compound, symmetry, theory, result
RbKSnSe₂S, "P-1, no. 2", r2SCAN+rVV10, field gradient Vzz (Rb) -2.94 ×10²¹ V/m²; field gradient's asymmetry (Rb) 0.71; quadrupole coupling size (Rb) 9.48 MHz; highest NQR line (Rb) 5.12 MHz; field gradient Vzz (K) 0.75 ×10²¹ V/m²; field gradient's asymmetry (K) 0.34
NaTlAu2Te2, P-3m1, r2SCAN+rVV10, field gradient Vzz (Te) -35.6 ×10²¹ V/m²; field gradient's asymmetry (Te) 0.00
EuRhAl₄Si₂, "P4/mmm, no. 123", r²SCAN, field gradient Vzz (Eu) 5.38 ×10²¹ V/m²; field gradient's asymmetry (Eu) 0.00; quadrupole coupling size (Eu) 117 MHz; highest NQR line (Eu) 35.2 MHz; field gradient Vzz (Rh) -1.91 ×10²¹ V/m²; field gradient's asymmetry (Rh) 0.00
BiFeIrO₆, "P-31c, no. 163", r2SCAN+U, field gradient Vzz (O) -11.1 ×10²¹ V/m²; field gradient's asymmetry (O) 0.03; quadrupole coupling size (O) 6.88 MHz; highest NQR line (O) 2.06 MHz